{"formula": "Na2Te", "sg": "No. 225", "xc": "r²SCAN+rVV10", "binding energy of the lowest exciton with the ions' screening [eV]": 0.0983, "radius of the lowest exciton with the ions' screening [Å]": 12.5, "phonon energy under which nine tenths of the ions' screening lies [meV]": 24, "share by which the ions weaken the lowest exciton's binding [%]": 38, "ratio of the direct exciton's binding energy to the energy of the highest polar phonons": 4.17}
{"formula": "Br4RbTl3", "sg": "No. 221", "xc": "r²SCAN+rVV10", "binding energy of the lowest exciton with the ions' screening [eV]": 0.0669, "radius of the lowest exciton with the ions' screening [Å]": 13.0, "phonon energy under which nine tenths of the ions' screening lies [meV]": 16, "share by which the ions weaken the lowest exciton's binding [%]": 53, "ratio of the direct exciton's binding energy to the energy of the highest polar phonons": 4.16}